Calculated properties

When Li2BeSi5N8 (P1) is calculated with r2SCAN, the volume is 9.2 Å^3/atom. We ran r2SCAN+U on tetragonal Fe₂NaO₄ (I-4, #82) and found that its volume is 14.3 Å^3/atom. We ran r2SCAN on Co4MnSe4 (P-42m) and found that its volume is 19.4 Å^3/atom. When cubic AuTlCl₂ (Pa-3, #205) (spin polarisation off) is calculated with r2SCAN, the volume is 30.9 Å^3/atom.